Simulation summary

Ba2PtGa (R3m) / r²SCAN+rVV10 / incompressibility: 16 GPa
Cu2MgP2S6 (R3) / HSE06 hybrid DFT / theoretical energy band gap: 3.67 eV
kesterite Ag2ZnGeS4 (I-4) / DD-r²SCANH with spin-orbit coupling / DD-r2SCANH minimum direct gap minus fundamental gap: 0.00 eV
MnNi2 (P4/mmm) / r2SCAN meta-GGA / magnetic moment: 0.97 μB per atom
Sr2Zr7O16 (R-3) / r2SCAN meta-GGA / density: 5.57 g/cm3 / energy relative to competing phases: -5 meV atom⁻¹ / crystal binding energy relative to isolated atoms: 7.24 eV per atom
HfSe2Br2 (C2/m), (101) surface / r²SCAN+rVV10 / surface energy γ: 0.25 J m-2
Ga2VO4 (Imma) / r²SCAN+U+rVV10 / shear modulus μ: 83 GPa / Young's modulus (Y): 218 GPa
LiCuIn2Te4 (I-4), (1 0 2) facet / r²SCAN+rVV10 / surface energy γ: 0.48 J m-2